Simulation summary

Q: What does PBEsol give for the band of the bend of OH bonded to Ga and Mo (the higher in wavenumber of 2 such; one mode per cell) at the reacting site after the step O-H* + MoO2Cl2 → O-MoO2Cl* + HCl on amorphous InGaZnO4 with 6.9 OH per nm² (1.2 nm² cell) (remark: such values missed their lab check in r2SCAN+rVV10; one small patch, and a learned potential made the glass; the product may have lower forms)?
A: The harmonic wavenumber is 856 cm-1.

Task: estimate the HSE06 result for a V_O–2H complex near the a-SiO2/β-Ga2O3(-201) interface (β-Ga2O3, d = 1.0 Å from interface 1) (remark: one site in one model; its depth differs with its charge).
Answer: net spin moment (charge state +1) 1 μB and largest Hirshfeld spin of one atom, on Ga (charge state +1) 0.22 μB